At the HSE06+D3 level, InBr (space group Fm-3m) shows a ΔH_f of -0.65 eV atom⁻¹. Measurements on InBr (Cmcm) find a formation enthalpy of -175.3 kJ/mol (298.15 K).

At the r²SCAN+rVV10 level, Li5Al7H4 (space group R-3m) shows a ΔH_f of -0.23 eV atom⁻¹.